Simulation summary

compound, space group, system, method, remark, result
Y8Cu5AuZn2, I4/mmm, -, DFT-HSE06, -, theoretical band gap 0.00 eV
PtCu6Zn, P4/mmm, "neutral Pt vacancy, 32-atom cell", DFT-HSE06, -, electronic density of states near the Fermi level (within about 0.4 eV) 0.242 states/eV per atom
Al3Cu2RhSc2Zr, "Amm2, No. 38", -, DFT-PBEsol, -, formation enthalpy -0.58 eV per atom
NiSeS, -, "point defect N_S in a sheet, 25% N", DFT (LDA), -, electron work function 5.06 eV
InCuMgTe3, "Cm, No. 8", "point defect Cd_In, 1 in 6", DFT-r2SCAN, -, cell length a 14.86 angstrom; b-axis length 4.431 angstrom; cell parameter along the c axis 6.336 angstrom; average bond length at the dopant site (4 nearest neighbors) 2.828 angstrom; relative change in mean atomic volume -0.032 %
Zr5Sb3, "P63/mcm, No. 193", "point defect Sb_Zr× (8-fold site), 48-atom cell", AM05, -, electronic density of states near the Fermi level (within about 0.4 eV) 0.835 states/eV per atom
CsInBr3, P-1, "(110) surface, 8.4 Å film", DFT-r2SCAN, -, surface energy per unit area 0.27 J/m^2
BiTeO3I, "P21/c, No. 14", "point defect Sn_Bi, 1 in 4", HSE06+D3(BJ), -, theoretical largest energy gap near the Fermi level 1.161 eV; theoretical gap between the highest occupied and lowest unoccupied levels 1.043 eV; total magnetic moment per cell 1 μ_B; maximum atom-resolved spin moment 0.372 μ_B
SrCaIr2Si2, P4mm, "neutral Ca-on-Sr antisite, 24-atom cell, from the pure elements", vdW-DF-cx, doubtful: it includes the strain energy of another functional's geometry, ΔE_f 0.01 eV
HgZrS2, "R-3m, No. 166", "(11-20) face, 7.2 Å film", HSE12s, doubtful: it includes the strain energy of another functional's geometry, surface energy per unit area 0.50 J/m^2
InMgCa, "P4/nmm, No. 129", "(100) face, 8.9 Å film", rev-vdW-DF2, -, electronic density of states near the Fermi level (within about 0.2 eV) 0.567 states/eV per atom
CrMo4W4, "Fmmm, No. 69", -, PET-OMat-S (machine-learned potential), -, volume per atom 15.6 Å3/atom
YLi2CsBr6, "P1, No. 1", "point defect Zn_Li (site 2 of 2), 1 in 6", r2SCAN+D3(BJ), -, total magnetic moment per cell 1 μ_B; maximum atom-resolved spin moment 0.393 μ_B
Ag9Ga2Sn, P4/mmm, -, DFT (LDA), doubtful, electronic density of states near the Fermi level (within about 0.4 eV) 0.339 states/eV per atom
GaFeSc4, "C2/c, No. 15", -, DFT-r2SCAN, -, cell length a 7.845 angstrom; b-axis length 11.55 angstrom; cell parameter along the c axis 5.644 angstrom; mass density 4.118 g cm⁻³; mean nearest-neighbour distance 2.617 angstrom; angle β between the conventional lattice vectors a and c 105.7 degrees
UCs2Br6, "Fm-3m, No. 225", "(111) face, 6.4 Å film", rMS-RPBEl, -, net magnetic moment μ 0.22 μB per atom
BaMnPtO6, P312, -, DFT-r2SCAN, -, net magnetic moment μ 0.11 μB per atom
InAl3Sc2Te8, "C2/m, No. 12", -, PET-MAD-S 1.6 (machine-learned potential), -, formation enthalpy -0.77 eV per atom
Co2LuY3Mg3, "Pm, No. 6", -, DFT-HSE06, -, formation enthalpy -0.04 eV per atom
W3Ta2C5, "P-6m2, No. 187", "point defect Vac_W× (site 2 of 2), 40-atom cell", v2-sregTM, -, electronic density of states near the Fermi level (within about 0.4 eV) 0.436 states/eV per atom
Be2Zn3SSe4, I-4m2, "neutral Be interstitial, 50-atom cell, from the pure elements", DFT-HSE06, -, ΔE_f 3.40 eV
Ca2Ta2O7, Fd-3m, "P substituting for O (next to 2 Ta), 1 in 28", DFT-HSE06, -, theoretical largest energy gap near the Fermi level 1.229 eV; theoretical gap between the highest occupied and lowest unoccupied levels 1.229 eV; total magnetic moment per cell 1 μ_B; maximum atom-resolved spin moment 0.464 μ_B
Hg3Cd4Te7, "C2, No. 5", "point defect Se_Te (site 5 of 7), 1 in 14", OFR2, doubtful: it includes the strain energy of another functional's geometry, energy of substitution -0.30 eV
Co4Rh2Ir, "C2/m, No. 12", "(100) face, 8.5 Å film", DFT-PBEsol, -, net magnetic moment μ 1.23 μB per atom